DFT results

Compound & Theory & Remark & Result \\
\hline
fcc Au(111) contact to wurtz-stannite Cu$_2$ZnSiS$_4$(110) & r2SCAN+rVV10 with HSE06 band edges & this method failed a lab check: a barrier's change between two metals on one substrate & electron Schottky barrier 1.79 eV; hole Schottky barrier 0.914 eV \\
Fe$_3$Si on Si(110) & r2SCAN with HSE06 band edges & - & electron Schottky barrier 0.398 eV; hole Schottky barrier 0.721 eV \\
hexagonal Mg(0001) contact to rhombohedral RbLuO$_2$(0001), lattice match 3 & r2SCAN+rVV10 with HSE06 band edges & this method failed a lab check: a barrier's change between two metals on one substrate & electron Schottky barrier 4.42 eV; hole Schottky barrier 0.745 eV \\
Co(0001)/La$_2$SiO$_5$(100) & r2SCAN+rVV10 with HSE06 band edges & - & electron Schottky barrier 2.57 eV \\